Computed values

* Ag$_4$Al intermetallic in I4/m: DFT (r2SCAN) average imaginary part of the interband relative permittivity (800–2500 nm) 21
* HfCrAl6 in P4/mmm: DFT (r2SCAN) average imaginary part of the interband relative permittivity (800–2500 nm) 38
* TaTe$_3$ (tantalum telluride) in P2$_1$/m: r²SCAN+rVV10 average imaginary part of the interband relative permittivity (800–2500 nm) 18